Simulation summary

ligand-exchange equilibrium [Hf(OH)₄(H₂O)₂] + CH₄N₂O ⇌ [Hf(CH₄N₂O)(OH)₄(H₂O)] + H₂O in water, ligand, in any protonation state: urea
functional: r2SCAN-D4/SMD//B3LYP-D4 with 12 explicit outer waters
remark: not checked against measurements, and ωB97M-V/SMD's mean absolute error on binding constants is 1.8 log units
log10 of the equilibrium constant at 25 °C: 0.6

ligand-exchange equilibrium [Zr(C₂H₄NO₂)(OH)₃(H₂O)] + C₂H₅NO₂ ⇌ [Zr(C₂H₄NO₂)₂(OH)₂(H₂O)] + H₂O in water, ligand, in any protonation state: glycinate
functional: ωB97M-V/SMD//B3LYP-D4 with no outer waters
remark: not checked against measurements, and ωB97M-V/SMD's mean absolute error on binding constants is 8.1 log units
log10 of the equilibrium constant at 25 °C: 3.6
standard Gibbs energy of reaction at 25 °C: -20.4 kJ/mol

the aqueous equilibrium [MoO2(OH)2(H2O)] + H2O2 ⇌ [MoO2(O2)(H2O)2] + H2O, ligand, in any protonation state: peroxide
functional: DLPNO-CCSD(T)/CBS//B3LYP-D4 plus ωB97M-V/SMD solvation with no outer waters
remark: not checked against measurements, and ωB97M-V/SMD's mean absolute error on binding constants is 8.1 log units
log10 of the equilibrium constant at 25 °C: 2.5

aqueous equilibrium [WO4]²⁻ + H3PO4 + H2O ⇌ [WO2(HPO4)(OH)2(H2O)]²⁻, ligand, in any protonation state: phosphate
functional: ωB97M-V/C-PCM//B3LYP-D4 with no outer waters
remark: not checked against measurements, and ωB97M-V/SMD's mean absolute error on binding constants is 8.1 log units
log10 of the equilibrium constant at 25 °C: 13.8

the aqueous equilibrium [Ge(OH)6]²⁻ + H4SiO4 ⇌ [Ge(H2SiO4)(OH)4]²⁻ + 2 H2O, ligand, in any protonation state: silicate
functional: r2SCAN-D4/SMD//B3LYP-D4 with 12 explicit outer waters
remark: not checked against measurements, and ωB97M-V/SMD's mean absolute error on binding constants is 1.8 log units
log10 of the equilibrium constant at 25 °C: 0.9

reaction of [VO₂(OH)₂]⁻ with Cl⁻ and H⁺ in water to give [VO₂Cl(OH)]⁻ and H₂O
functional: LC-ωPBE-D3(BJ)/SMD//B3LYP-D4 with no outer waters and a literature proton hydration energy
remark: not checked against measurements, and ωB97M-V/SMD's mean absolute error on binding constants is 8.1 log units
log10 of the equilibrium constant at 25 °C: 10.2

[TiOF₃(OH)]²⁻(aq) + HF(aq) ⇌ [TiOF₄]²⁻(aq) + H₂O
functional: ωB97M-V/C-PCM//B3LYP-D4 with no outer waters
remark: not checked against measurements, and ωB97M-V/SMD's mean absolute error on binding constants is 8.1 log units
log10 of the equilibrium constant at 25 °C: 12.1

ligand-exchange equilibrium [ZrF(OH)₃(H₂O)₂] + HF ⇌ [ZrF₂(OH)₂(H₂O)₂] + H₂O in water
functional: DLPNO-CCSD(T)/CBS//B3LYP-D4 plus ωB97M-V/SMD solvation with no outer waters
remark: not checked against measurements, and ωB97M-V/SMD's mean absolute error on binding constants is 8.1 log units
log10 of the equilibrium constant at 25 °C: 11.1